HSE06+D3(BJ) predicts that C6H6N2O2Te (space group P-1, no. 2) (+1% biaxial strain in the (001) plane) has a theoretical VBM–CBM gap of 2.99 eV.
r²SCAN predicts that MgO4Y2 (space group Cmce, no. 64) has a theoretical direct gap Eg,dir of 4.646 eV.
r2SCAN+rVV10 predicts that Se2TaTe4Ti2 (space group P3m1, no. 156) has a mean atomic volume of 26.6 Å³ per atom.
LDA gives CaNO2Ta (space group I4/mcm, no. 140) a reciprocal of the direction-averaged inverse hole effective mass of 0.407 m0.